a symmetry test for piezoelectricity gives the lithium fluoride LiF (P63/mmc) a maximum electromechanical coupling coefficient k_t² of 0.0 %, a piezoelectric charge coefficient d33 along the direction of its maximum of 0.0 pC/N, an abs(d33) of 0.0 pC/N, a highest longitudinal piezoelectric stress constant of 0.00 C/m², a max. clamped-film piezoelectric constant e31,f of 0.00 C/m² and a maximum longitudinal piezoelectric voltage coefficient of 0.0 mV m/N. DFT-r2SCAN predicts that the potassium copper oxide KCuO (Cmcm) has a shear modulus of 11 GPa and a modulus of elasticity in tension of 28 GPa. DFT-r2SCAN predicts that the potassium ruthenium germanide K4RuGe (P4/nmm) has a net magnetization of 0.04 μ_B/atom. r2SCAN+rVV10 predicts that In2LiGeSb (I212121) has a formation enthalpy of -0.25 eV atom⁻¹.